First-principles data

At the DFT-LDA level, neutral Pd_Bi in cubic Bi2Pd in Fm-3m, No. 225 (Pd-rich environment, 24 atoms per supercell) shows a defect formation enthalpy ΔHf of 0.7 eV.

According to revTPSS, neutral Ga_In (site 1 of 4) in triclinic In2Ga2P3As in P1, No. 1 (supercell size: 32 atoms, reference: pure elements) (remark: doubtful: it includes the strain energy of another functional's geometry) has a defect formation enthalpy ΔHf of -0.4 eV.

According to r2SCAN meta-GGA, a neutral O interstitial in Mg3Y3IrCuZn in P3 (27-atom cell, from the pure elements) has a defect formation enthalpy ΔHf of -4.7 eV.

According to r2SCAN meta-GGA, neutral Cd_Zn in tetragonal MgCdZn2O4 in P-42m, No. 111 (supercell size: 32 atoms, reference: pure elements) has a defect formation enthalpy ΔHf of 1.0 eV.

At the r2SCAN meta-GGA level, a neutral Ti vacancy (site 1 of 2) in ZrTi4NbN6 in P2/m (24-atom cell, from the pure elements) (remark: doubtful) shows a defect formation enthalpy ΔHf of 2.5 eV.

At the DFT-LDA level, neutral V_Zn (site 1 of 5) in triclinic Cd2HgZn5S8 in P1, No. 1 (supercell size: 32 atoms, reference: pure elements) (remark: doubtful: it includes the strain energy of another functional's geometry) shows a defect formation enthalpy ΔHf of 4.2 eV.

At the PET-OMat-S (machine-learned potential) level, neutral Hg_Se (next to 3 Hg and 1 Zn) in tetragonal CdHg6ZnSe8 in P-42m, No. 111 (supercell size: 32 atoms, reference: pure elements) shows a defect formation enthalpy ΔHf of 1.6 eV.

At the MACE-MPA-0 (machine-learned potential) level, neutral H_i in monoclinic TiHf5C5N in P2/m, No. 10 (supercell size: 24 atoms, reference: pure elements) shows a defect formation enthalpy ΔHf of 0.8 eV.

At the PET-OMat-S (machine-learned potential) level, a neutral Sc-on-Ir antisite in Sc3Ir2NiSn3 in P31m (27-atom cell, from the pure elements) shows a defect formation enthalpy ΔHf of 1.8 eV.

At the MS0 level, neutral H_i in rhombohedral Ta2RuCoSi2 in R-3m, No. 166 (supercell size: 24 atoms, reference: pure elements) (remark: doubtful: it includes the strain energy of another functional's geometry) shows a defect formation enthalpy ΔHf of -0.1 eV.

According to PET-OMAD-S (machine-learned potential), neutral V_Si (14-fold site) in orthorhombic ordered Hf0.5Ti0.5Si2 in F222, No. 22 (supercell size: 36 atoms, reference: pure elements) has a defect formation enthalpy ΔHf of 2.2 eV.

According to r2SCAN meta-GGA, neutral V_P (next to 3 Al and 1 In) in trigonal In2AlPAs2 in P3m1, No. 156 (supercell size: 48 atoms, reference: pure elements) has a defect formation enthalpy ΔHf of 3.5 eV.

According to DFT-LDA, neutral Al_Y in orthorhombic YGa2AlN4 in Pmm2, No. 25 (supercell size: 32 atoms, reference: pure elements) (remark: doubtful: it includes the strain energy of another functional's geometry) has a defect formation enthalpy ΔHf of 0.2 eV.

At the DFT-LDA level, neutral V_In (site 2 of 6) in orthorhombic In6P2AsSb3 in Pmm2, No. 25 (supercell size: 24 atoms, reference: pure elements) (remark: doubtful: it includes the strain energy of another functional's geometry) shows a defect formation enthalpy ΔHf of 2.8 eV.

At the HSE06 hybrid DFT level, neutral In_Pd in tetragonal PdIn6 in P4/mmm, No. 123 (Pd-rich environment, 28 atoms per supercell) (remark: doubtful: it includes the strain energy of another functional's geometry) shows a defect formation enthalpy ΔHf of 2.1 eV.

At the r2SCAN+rVV10 level, neutral V_Ge (site 1 of 4) in monoclinic SnGe4S4Se in Cm, No. 8 (supercell size: 30 atoms, reference: pure elements) shows a defect formation enthalpy ΔHf of -0.1 eV.

According to HSE06 hybrid DFT, a neutral In vacancy (next to 6 As) in In3As2Sb in P-3m1 (24-atom cell, from the pure elements) (remark: doubtful: it includes the strain energy of another functional's geometry) has a defect formation enthalpy ΔHf of 1.6 eV.

At the r2SCAN meta-GGA level, neutral S_Hg (next to 4 S) in orthorhombic Cd5Hg2S6Se in Imm2, No. 44 (supercell size: 28 atoms, reference: pure elements) (remark: doubtful: the cell, or its vacuum, may be too small for this result) shows a defect formation enthalpy ΔHf of 1.8 eV.

At the r2SCAN meta-GGA level, neutral V_Mg (site 5 of 5) in hexagonal Mg15Si in P-6m2, No. 187 (Si-rich environment, 48 atoms per supercell) shows a defect formation enthalpy ΔHf of 0.8 eV.

At the GGA-PBEsol level, a neutral Se vacancy in Cu3NbSe3Te in R3m (32-atom cell, from the pure elements) shows a defect formation enthalpy ΔHf of 3.9 eV.

At the GGA-PBEsol level, a neutral H interstitial in CaAu2Ge2 in I4/mmm (25-atom cell, from the pure elements) shows a defect formation enthalpy ΔHf of 0.6 eV.

According to GGA-PBEsol, a neutral In vacancy (site 1 of 6) in In6P4AsSb in P3m1 (36-atom cell, from the pure elements) (remark: doubtful) has a defect formation enthalpy ΔHf of 4.0 eV.

According to r2SCAN meta-GGA, neutral V_Cd (site 2 of 4) in rhombohedral Cd4Hg3S6Se in R3m, No. 160 (supercell size: 42 atoms, reference: pure elements) has a defect formation enthalpy ΔHf of 4.4 eV.

At the GGA-PBEsol level, neutral V_Rb in orthorhombic Rb2KOCl in Cmcm, No. 63 (supercell size: 30 atoms, reference: pure elements) shows a defect formation enthalpy ΔHf of 2.0 eV.

At the r2SCAN meta-GGA level, neutral Fe_Al in tetragonal Fe2ZnAl in I4/mmm, No. 139 (supercell size: 36 atoms, reference: pure elements) shows a defect formation enthalpy ΔHf of 0.5 eV.

At the GGA-PBEsol level, neutral V_O (site 1 of 5) in trigonal Zr2O in P312, No. 149 (Zr-rich environment, 36 atoms per supercell) shows a defect formation enthalpy ΔHf of -0.3 eV.

According to r2SCAN meta-GGA, neutral V_Nb in orthorhombic TaNbWMo in Cmm2, No. 35 (supercell size: 36 atoms, reference: pure elements) has a defect formation enthalpy ΔHf of 3.8 eV.

According to DFT-LDA, neutral As_i in orthorhombic In7P3As4 in Imm2, No. 44 (supercell size: 28 atoms, reference: pure elements) (remark: doubtful: it includes the strain energy of another functional's geometry) has a defect formation enthalpy ΔHf of 2.3 eV.

At the AM05 level, neutral V_Te in tetragonal MgTl2SiTe4 in I-42m, No. 121 (supercell size: 32 atoms, reference: pure elements) (remark: doubtful: it includes the strain energy of another functional's geometry) shows a defect formation enthalpy ΔHf of 1.8 eV.

At the HSE06+D3(BJ) level, a neutral Te vacancy (site 5 of 6) in HfZrPtTe6 in P3m1 (36-atom cell, from the pure elements) (remark: doubtful: it includes the strain energy of another functional's geometry) shows a defect formation enthalpy ΔHf of 2.5 eV.

According to GGA-PBEsol, a neutral In-on-Sc antisite in MgSc2InN in P4/mmm (30-atom cell, from the pure elements) has a defect formation enthalpy ΔHf of 2.9 eV.

According to MACE-MPA-0 (machine-learned potential), neutral V_B in hexagonal ScRh3B2 in P6/mmm, No. 191 (supercell size: 36 atoms, reference: pure elements) has a defect formation enthalpy ΔHf of 0.8 eV.